Computed values

We ran r2SCAN+rVV10 on Ba$_{2}$H$_{6}$Mg (R$\bar{3}$m, no. 166) and found that its bulk modulus is 39 GPa.